compound & system & functional & remark & result \\
\hline
diamond (C) & S$_{C}$-C$_{i}$ pair, charge +1, spin 1/2, about C1 symmetry, nucleus: S with 5 C at 1.65 to 1.78 Å, part of the defect, 2.79 Å from the atom with the most spin & HSE & the isotropic part lacks core polarization & isotropic ³³S hyperfine coupling a -1.58 MHz; axial ³³S hyperfine coupling b (A∥ = a + 2b) 0.79 MHz \\
amorphous Al$_2$O$_3$ surface with OH at an areal density of 7.2 nm⁻² & surface Al atom (bonded to 4 O, and to N of the adsorbate; 1.7 Å below the adsorbate-free surface's top heavy atom) beside intact adsorbed Mo(NtBu)2(NMe2)2, adsorbed at a surface density of 0.45 × 10¹⁴ per cm² & r²SCAN ΔSCF on r²SCAN+rVV10 geometries & its lab check passed, but had no case like this; one small patch, and a learned potential made the glass; the surface is metastable, as it has a lower form; its calibration, in a metal, may not carry over; at best metastable, as a reacted form is lower; a bond of the surface opens & core-level Al 2p3/2 binding energy (from the vacuum level of the adsorbate-free surface, calibrated to one measured line) 79.57 eV \\